Computed values

With r²SCAN, we obtain for hexagonal B2C2Ta3 [P63/mmc] a compression modulus of 327 GPa.
With r²SCAN, we obtain for a cubic C3Hf4N(100) slab [Pm-3m] (remark: on the HfC side of (100), with the saddle 0.08 eV below the gas) a dissociative adsorption barrier of gas-phase NH3 (r2SCAN) of 0.00 eV.
Calculations on Rb2PdTe2 [Immm] with r²SCAN yield an ion-clamped dielectric constant (r²SCAN) of 6.66.
Calculations on triclinic CuMnO3 [P-1] with r²SCAN+U yield a calculated bandgap energy of 0.16 eV.
Calculations on interstitial He in orthorhombic CaNb2O4 [Cmm2] with GGA-PBEsol yield a He–host binding energy for a single guest atom of -0.49 eV, a partial atomic volume of a single added He atom of 2.0 Å³ and a change in total magnetic moment of the cell on adding one He atom of 0.00 Bohr magnetons.
Calculations on rhombohedral CaN4Y4 [R3m] with r²SCAN yield a heat of formation of -1.66 eV/atom.
Calculations on monoclinic GaMo6Si11 [P21/m] with r²SCAN yield a calculated density of 6.20 g/cm³, an E_hull (compound itself excluded from the hull) of 23 meV/atom, a cohesive energy of 5.30 eV/atom and a total DOS at the Fermi energy of 0.17 per eV per atom.
With HSE, we obtain for rhombohedral Li23N23Zr12 [R3] a calculated bandgap energy of 1.87 eV.
Calculations on monoclinic Ca3O6Te [P21/c] with r²SCAN yield a self-trapping energy of the electron polaron of 0.99 eV, a depth of the electron polaron state below the conduction band minimum of 2.52 eV and a small electron polaron binding energy on a metal or metalloid site of 0.99 eV.
Calculations on tetragonal Ag4Cu4Ga4GdIn3Se16 [P-4] with HSEsol yield a largest atomic magnetic moment of 7.01 Bohr magnetons and a magnetization of 0.10 T.
With r²SCAN, we obtain for the (0001) surface of TiRuB3 [R-3m] a surface energy σ of 2.33 J/m^2.
With r²SCAN, we obtain for Y2(CN2)3 [C2/m] a calculated density of 3.53 g/cm³, an E_hull (compound itself excluded from the hull) of -216 meV/atom and a cohesive energy of 6.37 eV/atom.
Calculations on monoclinic Hf2O5Sn [P21/c] with r²SCAN yield an elastic shear modulus of 57 GPa and an elastic modulus of 138 GPa.
With HSE, we obtain for hexagonal BeTe [P63mc] a calculated minimum vertical gap between the valence and conduction bands of 3.76 eV, a calculated Eg^SOC of 2.55 eV, a calculated density of 5.08 g/cm³ and an E_hull (compound itself excluded from the hull) of -498 meV/atom. In experiments on BeTe (F-43m), the smallest direct gap is 4.1 eV (298 K) and the band gap is 2.8 eV (indirect). In experiments on BeTe (zincblende, F-43m), the density is 5.09 g/cm³ (calculated (X-ray) density).
With r²SCAN, we obtain for CsCl-type BeFe (spin-paired calculation) a heat of formation of 0.28 eV/atom.
Calculations on YAl3S6 [R3] with r²SCANh yield a heat of formation of -1.46 eV/atom.
With a search for hops corrected in HSE06 (with a learned potential, which alone relaxed some or all structures), we obtain for Li4UO5 [I4/m] (ion: H, by: interstitial, directions: 3) a 3D migration barrier of interstitial H (HSE06) of 0.44 eV.
With r²SCAN+D4, we obtain for monoclinic Sb2Te3 [C2/m] a heat of formation of -0.13 eV/atom. In the lab, Sb2Te3 (rhombohedral, R-3m) shows a formation enthalpy of -56.5 kJ/mol (298 K).
With r²SCAN, we obtain for the (100) surface of ScTiRh2SbTe [P-4m2] (remark: may be polar) a surface energy σ of 1.42 J/m^2.
Calculations on hexagonal TiH6C2P2O6 [P63] with r²SCAN+rVV10 yield an elastic shear modulus of 11 GPa and an elastic modulus of 25 GPa.
With r²SCAN, we obtain for a cubic CaCu2In(111) slab [Fm-3m] a surface energy σ of 0.76 J/m^2.
With r²SCAN, we obtain for orthorhombic Ge2Rh2Tm3 [Pbcm] a calculated density of 10.38 g/cm³, an E_hull (compound itself excluded from the hull) of 19 meV/atom and a total DOS at the Fermi energy of 0.55 per eV per atom.
With r²SCAN+D4, we obtain for triclinic BrF3Nb4O22Ta6 [P1] an energy of exfoliation of 5.7 meV Å⁻².
With r²SCAN, we obtain for FeSi-type OsSi [P213] a compression modulus of 224 GPa.
With r²SCAN, we obtain for BiCuBr4 [P-1] a calculated density of 5.27 g/cm³, an E_hull (compound itself excluded from the hull) of 26 meV/atom and a cohesive energy of 2.57 eV/atom.
Calculations on triclinic CuH4MgO4 [P-1] with r²SCAN+U+rVV10 yield an elastic shear modulus of 19 GPa and an elastic modulus of 48 GPa.
With r²SCAN, against HSE06's band edges, we obtain for interstitial H in Na2Cu2MgZnTe4 [Pm] a defect donor level below the conduction band edge of 1.42 eV, an acceptor level above the VBM of 0.05 eV, a trap depth of the deepest defect level, relative to the nearest band edge of 0.05 eV and a H⁺ interstitial formation energy at the valence band edge of 1.66 eV.
With r²SCAN, we obtain for scheelite-type O4PbW [I41/a] (remark: without LO-TO splitting) a highest Γ-point phonon frequency of 918 cm-1. Measurements on O4PbW (I41/a) find a highest zone-centre phonon of 905 cm⁻¹ (scheelite, single crystal, Raman, Ag mode).
With GGA-PBEsol, we obtain for HfRe [Pm-3m] a heat of formation of -0.28 eV/atom.
With r²SCAN, we obtain for Zr4ON3 [Cmmm] a heat of formation of -2.11 eV/atom.
Calculations on rhombohedral Ga2HgSe2 [R-3m] with r²SCAN+rVV10 yield a calculated density of 6.26 g/cm³, an E_hull (compound itself excluded from the hull) of 47 meV/atom and a cohesive energy of 2.92 eV/atom.
Calculations on an orthorhombic B6GeLi(010) slab [Cmce] with r²SCAN yield a surface energy σ of 2.14 J/m^2.